With RPBE//rev-vdW-DF2, we obtain for the step in which adsorbed CHCHCH2O and adsorbed O react to give adsorbed CCHCH2O and adsorbed OH on Co(0001) a barrier height from the separately adsorbed reactants of 0.99 eV.
Calculations on a Ga atom (bonded to 4 O and 1 H; to 4 O without the defect; 1.72 Å from the defect) at interstitial H (charge -1; as H on metal; nearest metals Zn at 1.7 Å, Ga at 1.7 Å, Zn at 3.1 Å, Ga at 3.2 Å and Zn at 3.2 Å) in a-GaZnO (Ga:Zn = 5:1) with r2SCAN (remark: not checked against measurements; a learned potential made the glass; usually not the lowest form at this charge; includes a lasting rearrangement of the glass; without the cell's charged background, about 0.2 eV higher per unit of positive charge; with the core hole its sign may differ) yield an initial-state contribution to the Ga 1s binding energy shift from the average over Ga atoms in the defect-free film of -0.02 eV and an initial-state Ga 1s core-level binding energy shift relative to the same atom in the defect-free structure of -0.11 eV.
Calculations on the gas-phase oxidative addition Ru(Me-amd)2(CO) + H2O → RuH(Me-amd)2(OH)(CO) (Me-amd: N,N'-dimethylacetamidinate) with PBE0-D3(BJ)//ωB97X-D3(BJ) (remark: the same calculation in ωB97M-V missed its lab check on transition metals' reaction enthalpies) yield a ΔH_rxn at 298 K of 36.5 kJ mol⁻¹.
With PBEsol + Landauer transport, we obtain for C impurity on an interstitial site at the 35.4° Σ27 (1 -4 1)/(-11 -4 5) asymmetric boundary in bcc Mo (site no. 36 of 67 in order of increasing energy from a machine-learning potential, 0.79 solutes per nm²) (remark: the same calculation in r2SCAN missed its lab check on pure metals' clean boundaries) a change in specific resistance relative to the clean grain boundary of 0.033 fΩ m², an area-specific resistance of 0.942 fΩ m², a mean electron reflection probability for incidence from the (1 -4 1) grain of 54.6 %, a mean electron reflection probability for incidence from the (-11 -4 5) grain of 53.9 % and a G/A (Landauer) of 0.5761 ×10¹⁵ S/m².
With LAK on r2SCAN geometries, we obtain for a Zn atom (bonded to 4 O; 3.43 Å from the defect) at an O vacancy holding two H (charge +2; as one H on metal and a hydroxyl; the missing O was bonded to 1 Ga and 3 Zn; nearest metals Ga at 1.7 Å, Zn at 2.0 Å, Zn at 2.1 Å, Zn at 2.4 Å and Ga at 3.3 Å) in amorphous In-Ga-Zn-O (In:Ga:Zn = 1:3:6) (remark: such values missed their lab check; a learned potential made the glass; includes a lasting rearrangement of the glass) a C_Q(⁶⁷Zn) of 18.8 MHz.
Calculations on 12.5% Ce-substituted polar orthorhombic HfO2 (Pca21) with layer-by-layer dopant filling of adjacent cation planes normal to b (free of stress, Hf28Ce4O64 per cell, easiest unconstrained route found for 180° polarization switching in 32 formula units) with HSE06 on r2SCAN+rVV10 geometries yield a calculated VBM–CBM gap (at the transition state) of 3.7 eV.
Calculations on MoF3 adsorbed on the Si-terminated (112) surface of tetragonal MoSi2 with RPBE//rev-vdW-DF2 (remark: the same calculation in rev-vdW-DF2 missed its lab check) yield an adsorption energy, with more negative values meaning stronger binding of -2.38 eV and a formation energy with Mo(s), HF(g) and H2(g) as reference states of -1.43 eV.
Calculations on (dimethylamino)trimethylsilane adsorbed on clean platinum (111) surface (A = 1.07 nm², P = 10 Pa) with transition-state theory on r2SCAN+rVV10 (remark: its electronic state is in doubt) yield a common logarithm of the fraction of sites occupied by the intact molecule at equilibrium at 250 °C, disregarding reactions of -0.3.
With r2SCAN ΔSCF on HSE06 geometries, we obtain for an O atom (bonded to 4 Hf at 2.07 to 2.53 Å; 5.2 Å into the amorphous HfO2 from the interface) in a stack of HfO2/In-terminated InAs(001) (remark: atoms' shifts narrowly missed their lab check; one small model of the interface) an O 1s binding energy shift relative to the average inside the amorphous HfO2 of -0.42 eV.
With ωB97M-V/SMD//B3LYP-D4, we obtain for aqueous Si-O scission with OH⁻ as the etching species (Si(OH)3-OSi(OH)3 cluster for SiO2) (3 extra explicit H2O, [etchant] = 1 M, associative pathway) (remark: this method missed its lab check) an activation free energy at 25 °C (largest rise from the reactants or any earlier minimum) of 43.6 kJ mol⁻¹ and a log10 of the per-bond transition state theory rate in s⁻¹ at 25 °C in 1 M etchant of 5.2.
With ωB97M-V/C-PCM//B3LYP-D4 with no outer waters, we obtain for [Ru(H2O)6]³⁺(aq) + H2P2O7²⁻(aq) ⇌ [Ru(H2P2O7)(H2O)5]⁺(aq) + H2O (ligand, in any protonation state: pyrophosphate) (remark: the same calculation in ωB97M-V/SMD missed its lab check) a lg K for complex formation at 25 °C of 33.6.
Calculations on gaseous TaBr5⁺ (doublet, rearranged, cation of: tantalum pentabromide) with ωB97X-D3(BJ) yield a distance between the closest pair of tantalum and bromine atoms of 2.336 Å.
With ωB97M-V//r2SCAN+rVV10, we obtain for HexSH adsorbed on β-Si3N4(0001) with 6.0 F and 6.0 NH per nm² (0.67 intact molecules per nm²) (remark: not checked against measurements) an E_ad (negative values indicate attraction to the surface) of -0.71 eV.
With transition-state theory on ωB97M-V//r2SCAN+rVV10, we obtain for the reaction O-H* + Si2Cl6 → O-Si(SiCl3)Cl2* + HCl (first ligand exchange; SiCl3 = trichlorosilyl) on OH-covered a-SiO2 with 4.1 OH nm⁻² (1.45 nm² simulation cell) (remark: r2SCAN+rVV10 missed its lab check on barriers; one patch of a glass that a learned potential made) a log10 of the gas-surface reaction rate in s⁻¹ per free site at a reactant gas pressure of 1 Torr and 100 °C of -1.6, a log10 of the gas-surface reaction rate in s⁻¹ per free site at a reactant gas pressure of 1 Torr and 200 °C of -1.4, a log10 of the gas-surface reaction rate in s⁻¹ per free site at a reactant gas pressure of 1 Torr and 300 °C of -1.3, a log10 of the gas-surface reaction rate in s⁻¹ per free site at a reactant gas pressure of 1 Torr and 400 °C of -1.2, a log k (base 10, s⁻¹) referenced to the adsorbed state, T = 100 °C of 0.2 and a log k (base 10, s⁻¹) referenced to the adsorbed state, T = 200 °C of 2.6.
Calculations on an O atom (bonded to 2 Ga and 1 Zn; 2.63 Å from the defect) at an O vacancy holding one H (charge -1; as H on metal; the missing O was bonded to 3 Ga; nearest metals Ga at 1.8 Å, Ga at 2.4 Å, Ga at 2.5 Å, Ga at 2.6 Å and Zn at 3.0 Å) in amorphous Ga-Zn oxide (Ga:Zn = 2:1) with r2SCAN (remark: such values missed their lab check; a learned potential made the glass; metals trap two of the electrons, and in HSE06 such forms are almost never as stable as charge +1) yield a ¹⁷O quadrupolar coupling constant C_Q of 4.88 MHz and a quadrupolar asymmetry parameter η_Q of 0.87.
Calculations on the reaction CH2CCH* → CHCCH* + H* on Ni/Si-terminated NiSi(111) with RPBE//rev-vdW-DF2 yield a transition-state energy relative to the adsorbed reactant of 1.37 eV.
Calculations on SrIr2B2 [Fddd] (r2SCAN-relaxed structure, a < b < c) with r2SCAN + SOC + Boltzmann transport with a constant mean free path (remark: not checked against measurements) yield a transverse orbital magnetoresistance Δρ/ρ at Bλ = 100 T nm (averaged over three axes) of 1.6 %, a transverse orbital magnetoresistance Δρ/ρ at Bλ = 1000 T nm (averaged over three axes) of 53 %, a longitudinal orbital magnetoresistance Δρ/ρ at Bℓ = 100 T nm, averaged over three axes of 0.64 % and a longitudinal orbital magnetoresistance Δρ/ρ at Bℓ = 1000 T nm, averaged over three axes of 12 %.
With optB88-vdW//rev-vdW-DF2, we obtain for the CH3CCHN(CH3)CH3 adsorbate on the Al/Ni-terminated NiAl(110) facet (remark: the same calculation in rev-vdW-DF2 missed its lab check) a reaction energy to form it from the gases CH4, NH3 and H2 of 4.51 eV.
Calculations on the gas-phase dissociative ionization e⁻ + Ru(allyl)Cl(CO)2 → Ru(allyl)(CO)2⁺ + Cl + 2 e⁻ with PBE0-D3(BJ)//ωB97X-D3(BJ) (remark: not checked against measurements) yield a thermochemical threshold at 0 K of 10.34 eV.
With RPBE-D3//r2SCAN+rVV10, we obtain for ZnEt2 adsorbed on amorphous HfO2 with 6.7 OH per nm² (coverage 0.84 per nm², intact) (remark: not checked against measurements; one small patch, and a learned potential made the glass) an E_ad (negative values indicate attraction to the surface) of -0.91 eV.
Calculations on the surface reaction CH3NH2* → CH3* + NH2* on the N termination of ε-phase TaN(10-11) with RPBE//rev-vdW-DF2 yield a transition-state energy relative to the adsorbed reactant of 1.85 eV and an apparent activation energy relative to the gas-phase reactant of 0.60 eV.
With G0W0 from r2SCAN + r2SCAN+rVV10 relaxation energies, we obtain for P in an interstitial position in aluminium antimonide [F-43m] (remark: a lower state may be missing; spin-orbit coupling matters here, and is left out; a charge may not be stable; not converged with the cell's size; not checked against measurements) a charge-state transition level (0/+) referenced to the VBM of 0.76 eV and a charge-state transition level (−/0) referenced to the VBM of 0.77 eV.
With ωB97M-V/SMD//B3LYP-D4 with no outer waters, we obtain for aqueous [VO2Cl2(OH)]²⁻ (trigonal bipyramidal, singlet) a WBI_min(V–Cl) of 0.40, a max. WBI(V–Cl) of 0.49, a V–oxo Wiberg bond index of 1.76 and a WBO(V–OH) of 0.60.
Calculations on gaseous Ta(NEt2)5 (from the crystal with space group P1, 3 formula units per primitive cell, hypothetical packing copied from the Nb analogue) with rev-vdW-DF2 yield a total dipole moment of 0.09 D and a mean bond length ⟨d(Ta–N)⟩ of 2.045 Å.